ordered K1.5Li0.5O in Pn-3m by MACE-MPA-0 (machine-learned potential) (remark: without LO-TO splitting) -> top zone-centre optical mode 318 cm⁻¹